At the r²SCAN with HSE06 band edges level, a P-site vacancy in Sr3(BO3)P (space group #194) (in the growth that favours it most) shows a midgap formation energy of 1.29 eV.
According to r²SCAN with HSE06 band edges, S on Al's site in Ag2Al2SeS3 (space group C2) (in the growth that favours it most) has a midgap formation energy of 3.06 eV.
At the r²SCAN with HSE06 band edges level, P-site As in skutterudite IrP3 (in the growth that favours it most) shows a midgap formation energy of 0.19 eV.
At the r²SCAN with HSE06 band edges level, H in an interstitial position in TbBi2O4Br (space group #123) (in the growth that favours it most) shows a midgap formation energy of 0.26 eV.
According to r²SCAN with HSE06 band edges, Zn-site Al in KZn4P3 (space group #166) (site 6c at 0 0 0.41, in the growth that favours it most) (remark: further charges may be stable) has a midgap formation energy of 0.31 eV.
At the r²SCAN+rVV10 with HSE06 band edges level, Zn-site Tb in zincblende ZnTe (in the growth that favours it most) shows a midgap formation energy of 1.83 eV.
According to r²SCAN+rVV10 with HSE06 band edges, O-site N in Sn(IO3)4 (space group #2) (site 2i at 0.21 0.06 0.2, in equilibrium with the phases into which the crystal would decompose) has a midgap formation energy of 4.91 eV.
At the r²SCAN with HSE06 band edges level, Li-site Zn in Li4SeO5 (space group #15) (site 8f at 0.2 0.34 0.15, in the growth that favours it most) (remark: further charges may be stable) shows a midgap formation energy of 1.27 eV.